DFT results

r²SCAN run on Sc5Si3 (P63/mcm), Lu substituting for Sc (15-fold site), 1 in 30 finished: ΔE_sub = 0.1 eV
r²SCAN run on In3Ga4AlSb8 (Pm), Ge substituting for Sb (site 1 of 8), 1 in 16 finished: ΔE_sub = 0.8 eV
HSE run on Au2Pd3Ca (P6/mmm), substitutional Sr on the Ca site (SrCa), sublattice concentration 1/6 finished: ΔE_sub = -0.2 eV
HSE run on TaNbP2 (Pc), Sb substituting for P (next to 1 Nb and 5 Ta), 1 in 16 finished: ΔE_sub = 2.9 eV
HSE run on V4Ta3HfC8 (Pm), substitutional Nb on the vanadium site (Nb_{V}) (site 2 of 4), sublattice concentration 1/8 (remark: doubtful: it includes the strain energy of another functional's geometry) finished: ΔE_sub = -0.3 eV
PET-MAD-S 1.6 (machine-learned potential) run on Ti3Sr2BaO9 (P-3m1), substitutional Zr on the Ti site (ZrTi) (site 1 of 2), sublattice concentration 1/6 finished: ΔE_sub = -0.5 eV
HSE run on GaMg2 (P31c), substitutional Cd on the Ga site (CdGa) (site 1 of 2), sublattice concentration 1/18 finished: ΔE_sub = 0.4 eV
HSE run on Sr2LaInTe4 (P2/m), Se substituting for Te (next to 2 In, 1 La and 3 Sr), 1 in 16 (remark: doubtful: it includes the strain energy of another functional's geometry) finished: ΔE_sub = -0.4 eV
r2SCAN+SOC run on SnTiS3Se (Imm2), substitutional Te on the Se site (TeSe), sublattice concentration 1/6 (remark: doubtful: it includes the strain energy of another functional's geometry) finished: ΔE_sub = 0.6 eV
r²SCAN run on face-centered cubic silver, substitutional Nb dopant (NbAg), sublattice concentration 1/27 (remark: doubtful) finished: ΔE_sub = 2.2 eV
r²SCAN run on SnInMg6 (P4/mmm), substitutional Tl on the In site (TlIn), sublattice concentration 1/8 finished: ΔE_sub = 0.3 eV
r2SCAN+rVV10 run on CrScSr3O6 (R-3c), substitutional Cl on the O site (ClO), sublattice concentration 1/24 (remark: not the ground state; doubtful: it includes the strain energy of another functional's geometry) finished: ΔE_sub = 4.2 eV
DFT-LDA run on Ga3AgAs2Se2 (P-4m2), substitutional Ca on the Ag site (CaAg), sublattice concentration 1/4 (remark: doubtful: it includes the strain energy of another functional's geometry) finished: ΔE_sub = -2.8 eV
SG4 run on Pd5In6 (C2/m), Au substituting for Pd (site 3 of 3), 1 in 15 (remark: doubtful: it includes the strain energy of another functional's geometry) finished: ΔE_sub = 0.9 eV
HSE run on ZnAu2At4 (P-42m), substitutional Hg on the Zn site (HgZn), sublattice concentration 1/4 finished: ΔE_sub = 0.7 eV
TM run on tin disulfide (R-3m), substitutional Ta on the Sn site (TaSn) (site 2 of 2), sublattice concentration 1/12 (remark: doubtful: it includes the strain energy of another functional's geometry) finished: ΔE_sub = -1.0 eV
OFR2 run on Ni5Mo (F-43m), substitutional W on the Mo site (WMo), sublattice concentration 1/4 (remark: doubtful: it includes the strain energy of another functional's geometry) finished: ΔE_sub = -0.1 eV
DFT-LDA run on Sn3Ge8Si3 (P1), substitutional In on the Si site (InSi) (next to 4 Ge), sublattice concentration 1/6 finished: ΔE_sub = 0.3 eV
PET-OMat-S (machine-learned potential) run on Bi2Pd (Pa-3), Pb substituting for Bi, 1 in 16 finished: ΔE_sub = 0.1 eV
r2SCAN+rVV10 run on C15 NbCr2 (Fd-3m), Si substituting for Cr, 1 in 16 finished: ΔE_sub = -2.2 eV
GGA-PBEsol run on potassium hydride (Fm-3m), substitutional Na on the K site (NaK), sublattice concentration 1/16 finished: ΔE_sub = 0.2 eV
r²SCAN run on RuZr6Te2 (P31m), substitutional Se on the Te site (SeTe), sublattice concentration 1/6 finished: ΔE_sub = -0.5 eV
HSE06+D3(BJ) run on MoWNbS6 (P3m1), substitutional As on the S site (AsS) (site 1 of 6), sublattice concentration 1/24 finished: ΔE_sub = 2.4 eV
SCAN+rVV10 run on W3Ni2N (P4132), P substituting for N, 1 in 4 (remark: doubtful: it includes the strain energy of another functional's geometry) finished: ΔE_sub = 3.7 eV
GGA-PBEsol run on HP2-silicon disulfide (P2_1/c), substitutional Ir on the Si site (IrSi) (site 1 of 3), sublattice concentration 1/12 finished: ΔE_sub = 3.2 eV
rVV10 run on ordered HfSSe0.25Te0.75 (P3m1), substitutional Y on the Hf site (YHf) (next to 3 S and 3 Se), sublattice concentration 1/12 finished: ΔE_sub = -0.7 eV
r²SCAN run on SnPb4SeTe4 (R-3m), substitutional Ge on the Sn site (GeSn), sublattice concentration 1/4 finished: ΔE_sub = 0.7 eV
PET-OMat-S (machine-learned potential) run on Al13Mn4Si4 (I-4m2), substitutional Fe on the Mn site (FeMn), sublattice concentration 1/8 finished: ΔE_sub = 0.2 eV
optB88-vdW run on PtNbS4 (P-3m1), substitutional Br on the S site (BrS) (next to 3 Nb), sublattice concentration 1/16 (remark: doubtful: it includes the strain energy of another functional's geometry) finished: ΔE_sub = -0.3 eV
GGA-PBEsol run on Cu3NiMg2 (R-3m), substitutional Al on the Mg site (AlMg), sublattice concentration 1/8 finished: ΔE_sub = -0.1 eV
HSE run on Bi2SnHg (Fm-3m), substitutional Al on the Sn site (AlSn), sublattice concentration 1/8 (remark: doubtful) finished: ΔE_sub = -0.2 eV
r2SCAN+SOC run on ordered AgTe0.5SSe0.5 (Cc), substitutional Bi on the Te site (BiTe), sublattice concentration 1/8 (remark: doubtful: it includes the strain energy of another functional's geometry) finished: ΔE_sub = 0.0 eV